ωB97M-V/SMD//B3LYP-D4 with no outer waters gives aqueous [RuF4(OH)2]²⁻ (octahedral, triplet) an intrinsic atomic orbital charge on Ru of 1.81 e, a mean intrinsic atomic orbital charge per F ligand of -0.69 e, a mean intrinsic atomic orbital charge per hydroxide ligand of -0.53 e, an intrinsic atomic orbital charge on the most positive H of 0.378 e and a spin population on Ru of 1.66.

ωB97M-V/SMD//B3LYP-D4 with no outer waters predicts that aqueous [Ru(C3H2O4)(H2O)4]⁺ (octahedral, doublet, ligand bound by 2 carboxyl O; ligand, in any protonation state: malonate) has an intrinsic atomic orbital charge on Ru of 1.39 e, an intrinsic atomic orbital charge on the malonate ligand of -1.29 e, a mean intrinsic atomic orbital charge per water ligand of 0.22 e, an intrinsic atomic orbital charge on the most positive H of 0.453 e and a spin population on Ru of 0.92.